* monoclinic Al6AsSb5 (Cm), substitutional P impurity at the Sb site (site 4 of 5), 1-in-30 replacement: DFT-PBEsol substitution energy -0.7 eV